Formula & Symmetry & Case & Functional & Theoretical band gap [eV] \\
\hline
Ag5Pd & R32, rhombohedral & on the lattice of Ag5In & HSE & 0.0 \\